DFT results

Task: estimate the rev-vdW-DF2//r2SCAN+rVV10 result for the etch step (*O)3Si(CH3) + HF(g) → (*O)3SiF + CH4(g) (HF replacing CH3) on amorphous SiO₂ with a surface Si-CH₃ density of 4.1 nm⁻² (Si site with initial Si-O bond lengths of 1.61, 1.64 and 1.66 Å and Si-C of 1.84 Å, cleavage of the 1.84 Å bond, 1.45 nm² surface cell) (remark: not checked against measurements; one patch of a glass that a learned potential made; one site of one small amorphous model).
Answer: adsorption energy before reaction (negative if bound) -0.42 eV

Q: What does ωB97M-V//r2SCAN+rVV10 give for the etch step (*Si)2SiBr2 + HBr(g) → (*Si)SiBr3 + *SiH (HBr breaking the Si-Si back bond; once the site has reacted with 1 HBr) on Si(100)-(2×1):Br with one Br on each dimer atom (1.18 nm² surface cell) (remark: not checked against measurements; includes the strain of a crowded layer)?
A: The adsorption energy before reaction (negative if bound) is -0.24 eV and the reaction energy (from the separated reactants to the product) is -0.51 eV.